Calculations on V$_{13}$Fe$_{2}$ (space group P$\bar{1}$, no. 2) with r²SCAN yield a magnetisation of 0.14 T and a spin polarisation at Fermi level of -20 %.